{"formula": "W3Mg4O14", "sg": "No. 15", "case": "element: O", "xc": "r2SCAN+U", "O vacancy formation energy E_vac at the surface [eV]": 1.63}